Calculated properties

crystal  symmetry  method  density of states within about 0.4 eV of the Fermi level [states/eV per atom]
hexagonal Ti₃C₂Ge  No. 194  LDA+SOC  0.323
orthorhombic SrIn₅Pd₂  No. 71  r2SCAN+D3(BJ)  0.319